Simulation summary

When an O atom (bonded to 3 In; 3.04 Å from the defect) at an O vacancy holding one H (charge -1; as H on metal; the missing O was bonded to 1 In and 2 Ga; nearest metals In at 1.5 Å, Ga at 2.1 Å, Ga at 2.1 Å, In at 3.2 Å and Ga at 3.4 Å) in a-In-Ga-O (cation ratio In:Ga = 2:1) is calculated with LAK on r²SCAN geometries (remark: such values missed their lab check; a learned potential made the glass; the structure isn't a minimum in HSE06; it may ionize in a larger cell; metals trap two of the electrons, and in HSE06 such forms are almost never as stable as charge +1), the nuclear quadrupole coupling constant C_Q of ¹⁷O is 4.20 MHz.
We ran r²SCAN with semicore states on an O atom (bonded to 1 In and 2 Ga at 1.85 to 2.07 Å) in amorphous In-Ga-Zn-O (In:Ga:Zn = 3:2:1) (defect-free quenched configuration #5) (remark: such values missed their lab check; a learned potential made the glass) and found that its nuclear quadrupole coupling constant C_Q of ¹⁷O is 5.27 MHz.
We ran r2SCAN on an O atom (bonded to 2 In and 1 Ga; 3.34 Å from the defect) at interstitial H (charge -1; as H on metal; nearest metals Zn at 1.6 Å, Zn at 1.8 Å, In at 2.6 Å, Ga at 3.1 Å and Ga at 3.4 Å) in amorphous In-Ga-Zn-O (In:Ga:Zn = 2:3:1) (remark: such values missed their lab check; a learned potential made the glass; usually not the lowest form at this charge; includes a lasting rearrangement of the glass) and found that its nuclear quadrupole coupling constant C_Q of ¹⁷O is 5.86 MHz and its EFG asymmetry parameter η is 0.70.
When an O atom (bonded to 2 Ga and 2 Zn; to 1 Ga and 2 Zn without the defect; 3.28 Å from the defect) at interstitial H (charge +1; as a hydroxyl; nearest metals Ga at 2.4 Å, Ga at 2.4 Å, Ga at 2.6 Å, Zn at 2.7 Å and Zn at 3.1 Å) in a-Ga-Zn-O (cation ratio Ga:Zn = 5:1) is calculated with LAK on r²SCAN geometries (remark: such values missed their lab check; a learned potential made the glass), the nuclear quadrupole coupling constant C_Q of ¹⁷O is 2.19 MHz.
When an O atom (bonded to 1 Ga and 2 Zn; 3.09 Å from the defect) at interstitial H (charge -1; as a hydroxyl; nearest metals Zn at 2.4 Å, Zn at 2.5 Å, Ga at 2.6 Å, Zn at 2.7 Å and Ga at 3.2 Å) in amorphous Ga-Zn oxide (Ga:Zn = 1:2) is calculated with HSE06 on r²SCAN geometries (remark: such values missed their lab check; a learned potential made the glass; the structure isn't a minimum in HSE06; metals trap two of the electrons, and in HSE06 such forms are almost never as stable as charge +1; includes a lasting rearrangement of the glass), the nuclear quadrupole coupling constant C_Q of ¹⁷O is 3.51 MHz.
When an O atom (bonded to 1 In and 2 Ga; 2.90 Å from the defect) at interstitial H (charge -1; as H on metal; nearest metals Ga at 1.5 Å, Ga at 2.8 Å, Ga at 3.0 Å, Ga at 3.3 Å and In at 3.4 Å) in a-In-Ga-O (cation ratio In:Ga = 1:2) is calculated with r2SCAN (remark: such values missed their lab check; a learned potential made the glass; usually not the lowest form at this charge), the nuclear quadrupole coupling constant C_Q of ¹⁷O is 4.95 MHz and the EFG asymmetry parameter η is 0.54.
We ran r2SCAN on an O atom (bonded to 3 Ga; to 3 Ga and 1 Zn without the defect; 2.78 Å from the defect) at an O vacancy holding one H (charge -1; as H on metal; the missing O was bonded to 1 Ga and 3 Zn; nearest metals Zn at 1.7 Å, Zn at 1.9 Å, Ga at 2.2 Å, Zn at 2.6 Å and Ga at 3.2 Å) in a-Ga-Zn-O (cation ratio Ga:Zn = 1:1) (remark: such values missed their lab check; a learned potential made the glass; metals trap two of the electrons) and found that its nuclear quadrupole coupling constant C_Q of ¹⁷O is 4.18 MHz and its EFG asymmetry parameter η is 0.52.
When an O atom (bonded to 1 In, 2 Ga and 1 Zn at 1.84 to 2.23 Å) in amorphous In-Ga-Zn oxide (In:Ga:Zn = 1:4:1) (defect-free, quenched sample 8) is calculated with LAK on r²SCAN geometries (remark: such values missed their lab check; a learned potential made the glass), the nuclear quadrupole coupling constant C_Q of ¹⁷O is -3.46 MHz.
We ran r2SCAN on an O atom (bonded to 3 Ga; 2.82 Å from the defect) at an O vacancy holding one H (charge -1; as H on metal; the missing O was bonded to 1 In and 2 Ga; nearest metals Ga at 1.3 Å, Ga at 2.0 Å, In at 2.2 Å, Ga at 3.5 Å and Ga at 3.6 Å) in amorphous In-Ga oxide (In:Ga = 1:5) (remark: such values missed their lab check; a learned potential made the glass; metals trap two of the electrons, and in HSE06 such forms are almost never as stable as charge +1) and found that its nuclear quadrupole coupling constant C_Q of ¹⁷O is 7.05 MHz and its EFG asymmetry parameter η is 0.33.
When an O atom (bonded to 1 In, 1 Ga and 2 Zn; 3.02 Å from the defect) at an O vacancy with one H 2.2 Å away (charge -1; as H on metal; the missing O was bonded to 2 In and 1 Ga; the metals nearest to the vacant site are In at 1.4 Å, In at 1.9 Å, Ga at 2.9 Å, Zn at 3.0 Å and Ga at 3.1 Å) in underdense amorphous InGaZnO4 of density 5.53 g/cm³ is calculated with HSE06 on r²SCAN geometries (remark: such values missed their lab check; a learned potential made the glass; it may ionize in a larger cell; metals trap two of the electrons, and in HSE06 such forms are almost never as stable as charge +1), the nuclear quadrupole coupling constant C_Q of ¹⁷O is -3.65 MHz.
When an O atom (bonded to 2 Ga and 1 Zn at 1.84 to 1.98 Å) in a-Ga-Zn-O (cation ratio Ga:Zn = 2:1) (defect-free quenched configuration #7) is calculated with LAK on r²SCAN geometries (remark: such values missed their lab check; a learned potential made the glass), the nuclear quadrupole coupling constant C_Q of ¹⁷O is 3.93 MHz.
We ran LAK on r²SCAN geometries on an O atom (bonded to 1 In, 1 Ga and 2 Zn; to 1 In, 1 Ga and 1 Zn without the defect; 3.51 Å from the defect) at an O vacancy (charge +2; the missing O was bonded to 4 In; nearest metals In at 2.2 Å, In at 2.4 Å, In at 2.5 Å, In at 2.8 Å and Zn at 3.3 Å) in amorphous In-Ga-Zn oxide (In:Ga:Zn = 3:1:1) (remark: such values missed their lab check; a learned potential made the glass; includes a lasting rearrangement of the glass) and found that its nuclear quadrupole coupling constant C_Q of ¹⁷O is 3.64 MHz.
We ran LAK on r²SCAN geometries on an O atom (bonded to 2 Ga; to 3 Ga without the defect; 1.60 Å from the defect) at interstitial H (charge -1; as a hydroxyl; nearest metals Ga at 2.4 Å, Ga at 2.4 Å, Ga at 2.5 Å, Ga at 3.0 Å and Ga at 3.2 Å) in amorphous Ga2O3 (a-Ga2O3) (remark: such values missed their lab check; a learned potential made the glass; metals trap two of the electrons) and found that its nuclear quadrupole coupling constant C_Q of ¹⁷O is 4.45 MHz.
We ran HSE06 on r²SCAN geometries on an O atom (bonded to 3 In and 1 Zn; 3.65 Å from the defect) (the higher in coupling of 2 such) at interstitial H (charge -1; as a hydroxyl; nearest metals Zn at 2.5 Å, In at 2.5 Å, Zn at 2.5 Å, In at 2.9 Å and Zn at 3.1 Å) in a-In-Zn-O (cation ratio In:Zn = 2:1) (remark: such values missed their lab check; a learned potential made the glass; it may ionize in a larger cell; metals trap two of the electrons, and in HSE06 such forms are almost never as stable as charge +1) and found that its nuclear quadrupole coupling constant C_Q of ¹⁷O is 2.08 MHz.